{"formula": "ScTaO4", "sg": "Cmc21", "xc": "mBJ", "computed band gap [eV]": 4.84}
{"formula": "monoclinic HfTi2VO8", "sg": "Pm, #6", "case": "uniaxial strain ∥ [100]: +2.4%", "xc": "DFT (r2SCAN)", "largest spin moment on one atom [μB]": 0.786, "energy relative to the unstrained cell [meV/atom]": 2.982, "uniaxial stress, positive in tension [GPa]": 3.789}